Simulation summary

HISS predicts that the (001) surface of Ti2TaGe6 in C222 (13.5 Å film) (remark: doubtful: it includes the strain energy of another functional's geometry) has a surface energy σ of 1.91 J m-2.
DFT (r2SCAN) predicts that the (110) surface of Ba2Sn3O8 in C2/m (11.4 Å film) has a surface energy σ of 0.86 J m-2.
DFT (r2SCAN) predicts that the (010) surface of ZrTi4Ir in C2/m (9.0 Å film) has a surface energy σ of 1.91 J m-2.
PET-OMat-S (machine-learned potential) predicts that the Zr4NiAg(101) surface in P4/mcc, No. 124 (slab thickness = 6.2 Å) has a surface energy σ of 1.41 J m-2.